wurtzite CoO(0001) with 5.7 bridging OH per nm² (a model of cobalt's native oxide), pyridine adsorbed, 1.40 nm² cell, gas at 10 Pa by transition-state theory on optB88-vdW//r²SCAN+rVV10 (remark: not checked against measurements; includes a rearrangement of the surface; this method nearly closes the oxide's gap) -> log10 of the equilibrium fractional coverage by the intact molecule, ignoring reactions (250 °C) -1.9
Si, substitutional Tl atom (Tl_Si), μ_tot(q = 0) = 1 μB, μ_tot(q = -1) = 0 μB by DFT-HSE06 -> mass-weighted displacement ΔQ between the charge states (0/-1) 1.67 amu^½ Å, largest displacement of an atom between the charge states (0/-1) 0.09 Å
SiHOH* dissociation to SiOH* + H* at the (10-11) surface of ruthenium by harmonic transition-state theory on RPBE//rev-vdW-DF2 -> log10 of the backward rate constant in s⁻¹ (300 °C, per site at unit coverages) 5.5
additional molybdenum atom in the amorphous Ni50Ta50 matrix, geometry-optimized from the largest cavities, site average by DFT-r2SCAN (remark: not checked against measurements; a learned potential made the glass) -> solution energy (against bulk Mo) 0.86 eV, solution energy at the easiest hop's saddle (against bulk Mo) 2.34 eV
amorphous PtAl, melt-quenched by DFT-PBEsol (remark: a learned potential made the glass) -> shortest distance from Al to the nearest Al 2.59 Å, shortest distance from Al to the nearest Pt 2.35 Å, shortest distance from Pt to the nearest Pt 2.65 Å
HfZrO4 (space group P-1), Sb on Zr's site, an ordered alloy by DFT-HSE06 (remark: this method missed its lab check) -> highest stable charge 1 e, lowest stable charge -1 e
3-atom Au cluster on the Ag(111) surface, most stable configuration found, no reaction with the surface by DFT-PBEsol (remark: the same calculation in r2SCAN+rVV10 missed its lab check) -> binding energy per atom against isolated adatoms (positive if bound) 0.19 eV, energy to detach one atom as an isolated adatom 0.39 eV, energy per atom relative to the bulk metal 0.56 eV, binding energy per atom against free atoms (positive if bound) 3.17 eV
CdSe (space group P63mc), shear displacement of 1/3[2-1-10] across the (0001) slip plane, cut between bilayers, i.e. shuffle set by HSE06 on r²SCAN geometries (remark: not checked against measurements) -> unstable stacking fault energy (relaxed only along the normal) 541 mJ/m²
aqueous cleavage of the Ti-N bond of Ti(NH2)3-NHTi(NH2)3 (a cluster model of a nitrogen-rich nitride of Ti) by OH⁻, 1 M etchant, +3 explicit H2O, hydrolytic cleavage by LC-ωPBE-D3(BJ)/SMD//B3LYP-D4 (remark: this method missed its lab check; the metal has fewer neighbors than in many solids, so may react far more easily than its film; the metal may hold too few waters; ωB97M-V's barriers on metals are below measured ones; forms with a further bridge, which can be much lower, were left out) -> Gibbs energy barrier at 25 °C (largest rise from the reactants or any minimum reached first) 28.4 kJ/mol, log10 of the Eyring rate per bond in s⁻¹ (25 °C, 1 mol/L of etchant) 7.8
c-BN, O incorporated on the N sublattice next to C incorporated on the B sublattice (O_N–C_B), charge 0, atom: C with 3 N at 1.46 to 1.47 Å, part of the defect by DFT-r2SCAN -> Bader charge of C (ground state) 0.75 e
Mo(110) with an adlayer of Si atoms, cell cross-section 1.12 nm^2 by rev-vdW-DF2 -> work function (0.9 per nm²) 4.89 eV, mean Bader charge per adsorbate (0.9 per nm²) -0.31 e, work function (2.7 per nm²) 4.99 eV, mean Bader charge per adsorbate (2.7 per nm²) -0.30 e, work function (5.3 per nm²) 5.05 eV, mean Bader charge per adsorbate (5.3 per nm²) -0.23 e
Cl-doped Σ3 (112)[1-10] symmetric tilt grain boundary of fcc Rh, lowest-energy interstitial site, one solute atom per 0.71 nm² by DFT-r2SCAN (remark: this method missed its lab check) -> segregation energy from a substitutional site in bulk Rh (negative if bound) -0.18 eV
hydrogen-doped β-Ga2O3 (C2/m) at a doping level of 6.3×10²⁰ cm⁻³ (1.11% of the oxygen sites), ordered neutral dopants, 3 Ga neighbors (1 tetrahedral), undoped-host lattice (r2SCAN), site sym. m, w/o SOC by LAK on r²SCAN geometries (remark: not checked against measurements; another form is close in energy, and other methods may prefer it) -> shift of the valence band edge on doping (aligned at the host's cores) -0.018 eV, spectral weight kept by the valence band edge 95 %, share of the valence band edge on H 0.0 %, shift of the conduction band edge on doping (aligned at the host's cores) 0.061 eV, spectral weight kept by the conduction band edge 97 %, share of the conduction band edge on H 0.7 %
clean TiN(100), tricarbonyl(trimethylenemethane)ruthenium adsorbed on a full inhibitor layer of ethanethiol (bound by EtSH → C2H5S* + ½ H2; 5.0 per nm²), less one molecule per cell,, simulation cell cross-section 1.78 nm² by r²SCAN+rVV10 -> shortest distance from the molecule's O to the surface's Ti 2.22 Å, height of the precursor's Ru above the undisturbed layer's top heavy atom 0.6 Å, net Bader charge of the adsorbed molecule -0.06 e
reaction BOF2(g) + e⁻ → BF2(g) + O⁻(g) by CCSD(T)//ωB97X-D3(BJ) (remark: not checked against measurements) -> thermochemical threshold energy at 0 K 4.26 eV
a Si dangling bond (backed by three N) near the interface of Si3N4 on the polar faces of GaN, 1.0 Å into the amorphous Si3N4 from interface 2, the N face, (000-1), of GaN against Si3N4, total charge 0, reaction: Si-H + HF → Si-F + H2 by DFT-r2SCAN (remark: one path at one site in one model; not checked against measurements) -> forward barrier 1.96 eV, reverse barrier 1.78 eV, reaction energy (final less initial state) 0.18 eV
dried amorphous SiO2, with strained, exposed Si and 1.4 free OH per nm², C atom (in C3H9Si; bonded to 3 H and Si; one of 3 alike) of the adsorbed product of the step O-H* + SiMe3(NMe2) → O-SiMe3* + HNMe2, coverage 0.69 per nm² by PBEsol ΔSCF on r²SCAN+rVV10 geometries (remark: not checked against measurements; one small patch, and a learned potential made the glass; the surface is metastable, as it has a lower form; the product may have lower forms) -> core-level C 1s binding-energy shift (relative to C bonded to 3 H and Si in gaseous SiMe3(NMe2)) -0.13 eV
gas-phase dissociation thd⁺ (rearranged) → (CH3)3CC(O)CHCO + tBu⁺, parent molecule: the neutral radical of the 2,2,6,6-tetramethyl-3,5-heptanedionato ligand by ωB97M-V//ωB97X-D3(BJ) (remark: not checked against measurements) -> dissociation energy at 0 K 1.44 eV
θ-Al2O3, oxygen–aluminum divacancy (V_O–V_Al), charge +1, spin 1, on the Al site with 4 O at a mean 1.77 Å and the O site with 3 Al at a mean 1.83 Å, about C1 symmetry, nucleus: Al with 6 O at 1.85 to 1.99 Å, 1.89 Å from the atom with the most spin, mean of 2 alike by DFT-HSE06 (remark: the isotropic part lacks core polarization) -> isotropic ²⁷Al hyperfine coupling a -12.1 MHz, axial ²⁷Al hyperfine coupling b (A∥ = a + 2b) 0.59 MHz
the gas-phase dissociative ionization e⁻ + GaF3 → GaF2 + F⁺ + 2 e⁻ by PBE0-D3(BJ)//ωB97X-D3(BJ) (remark: not checked against measurements) -> thermochemical threshold energy at 0 K 22.38 eV
bare W(110), reaction HfCp(OMe)3 → Hf(C5H5)(OMe)2* + OMe* (HfCp(OMe)3 = (cyclopentadienyl)trimethoxohafnium), 1.13 nm² cell by r²SCAN+rVV10 (remark: not checked against measurements) -> reaction energy (from the separated reactants to the adsorbed products) -4.01 eV
thin melt-quenched SiC film on fcc Cu(111), surface cell of 89 Å², layer of 43 atoms/nm², ensemble average over 2 samples by DFT-r2SCAN (remark: not checked against measurements; a learned potential made the layer) -> fraction of reflected electrons that keep their in-plane wavevector 0.12, fraction of electrons reflected into another band 0.00
hydroxylated bixbyite In2O3(111) surface bearing 3.4 bridging OH/nm², after 1.1 OH/nm² were substituted by Br, 1.78 nm^2 surface supercell by HSE06//r²SCAN+rVV10 -> highest occupied level of the slab's upper half (relative to vacuum) -7.16 eV, lowest unoccupied level of the slab's upper half (relative to vacuum) -4.38 eV
gaseous AlH(NEtMe2)⁻, doublet, in loosely held pieces, anion of: (ethyldimethylamine)hydridoaluminium by ωB97X-D3(BJ) (remark: more diffuse functions might bind the anion more; the ion is at best metastable) -> Hirshfeld charge on the Al atom -0.62 e, Hirshfeld spin population on the Al atom 0.88
Al-doped 3C-SiC (F-43m, 7.6×10²⁰ cm⁻³, 1.56% of C sites substituted), periodic dopants in charge state q = 0, undoped lattice parameters from r2SCAN, w/o SOC by DFT-r2SCAN (remark: not checked against measurements) -> magnetic moment per dopant 1 μB, magnetic moment on Al 0.14 μB, magnetic moment on Al's neighbors 0.19 μB
Zn–Lu pair (neutral atoms, isolated), spin treatment: unrestricted, state: lowest found by scalar-relativistic PBE0 (remark: unlike r2SCAN's) -> net number of unpaired spins (0.4 Å apart) 1
shorted metal-ferroelectric-metal structure of Pca2_1 Hf0.5Zr0.5O2(001) with W(110) as top and bottom electrodes, 8 cation planes thick, ordered alloy, bcc W strained to fit the film, abrupt single-domain model, polarization counted from cubic fluorite, with 1/2 H added for each outermost cation at its top interface, polarized away from the top interface, planes counted from the interface that the polarization points away from by r²SCAN+rVV10 (remark: not checked against measurements) -> mean cation Bader charge in cation plane 7 2.66 e, mean cation Bader charge in cation plane 8 2.29 e
one H2O molecule on free-standing graphene with a six-atom hole (one ring) whose 6 rim atoms are replaced by O by RPBE-D3(0) on r²SCAN+rVV10 geometries (remark: r2SCAN+rVV10 missed its lab check on the few such cases measured; partly strain, at r2SCAN+rVV10's lattice constant) -> energy relative to the free gas (at the transition state for passing through) 0.098 eV, barrier to pass through the sheet from its physisorption well 0.375 eV
gas-phase reaction Ru(EtCp)(dmpd) → Ru(EtCp) + dmpd, dmpd: 2,4-dimethylpentadienyl by CCSD(T)//PBE0-D3(BJ) (remark: not checked against measurements) -> reaction enthalpy at 298 K 541.8 kJ/mol
low-density amorphous structure of InGaZnO4 at 5.24 grams per cubic centimetre, O atom (bonded to 1 In and 2 Ga; to 1 In, 2 Ga and 1 Zn without the defect; 3.62 Å from the defect) at an O vacancy holding one H (charge +1; as H on metal; the missing O was bonded to 2 In and 2 Zn; nearest metals Zn at 1.7 Å, In at 2.3 Å, Zn at 2.4 Å, In at 2.8 Å and Zn at 4.3 Å) by DFT-r2SCAN (remark: such values missed their lab check; a learned potential made the glass; includes a lasting rearrangement of the glass) -> quadrupole coupling C_Q of ¹⁷O 3.82 MHz, field-gradient asymmetry η 0.42
amorphous Si3N4 with 4.3 NH2 and 4.3 NH per nm², reaction NH2* + Hhfac → hfac* + NH3 (Hhfac = hexafluoroacetylacetone (enol)), 1.16 nm² cell, gas at 10 Pa by transition-state theory on ωB97M-V//r²SCAN+rVV10 (remark: r2SCAN+rVV10 missed its lab check on sticking probabilities; a lower path may exist; its edge-sharing tetrahedra may be unusually reactive; one patch of a glass that a learned potential made; the slab has a lower form) -> Arrhenius activation energy of the reaction from the adsorbed state (250 °C) 0.77 eV, log10 of the rate constant of the reaction from the adsorbed state in s⁻¹ (250 °C) 5.4, log10 of the reverse rate constant in s⁻¹ (250 °C) 4.3, log10 of the reaction probability per collision (250 °C) -5.3
ZrN (space group Fm-3m), vacancies created by randomly removing Zr atoms, 12.0 defects per 100 lattice sites, i.e. 24% of the Zr sublattice, static lattice, directionally averaged by r²SCAN + Kubo-Greenwood on PBEsol geometries (remark: not checked against measurements; over 15% unsure, as the sampled cells differ; the cells have too few levels near the Fermi level for a sure extrapolation; the true value may be far higher, owing to localization; it may even be an insulator) -> residual resistivity 1680 μΩ cm, residual resistivity per defect concentration 140 μΩ cm per % of sites